Calculated properties

## beta-tellurium dioxide in No. 61, N$_{\mathrm{O}}$ defect, Wyck. 8c, x/a = 0.14, y/b = 0.17, z/c = 0.97
r²SCAN+rVV10 with HSE06 band edges results
emission linewidth at 300 K for electron capture by the 0 charge state: 0.60 eV

## rhombohedral Cd1 Cl6 Rb4 in No. 167, neutral V$_{\mathrm{Rb}}$ defect, lattice site 6a (0 0 0.25), μ_Rb at the Rb-rich limit
r²SCAN+rVV10 results
formation energy before relaxation: 5.69 eV
change in total magnetization: 1 μ_B